Computed values

We ran r²SCAN on one extra Pd atom in CoSi2 [Fm-3m] (occupying a Co site after displacing its Co atom) (remark: not checked against measurements) and found that its formation energy relative to the most stable Pd site in the extreme Co-rich limit, where a native defect has zero formation energy is 0.13 eV, its formation energy relative to the most stable Pd site in the extreme Si-rich limit, where a native defect has zero formation energy is 1.07 eV and its formation energy relative to the most stable Pd site, at the midpoint of the chemical potential range is 0.60 eV.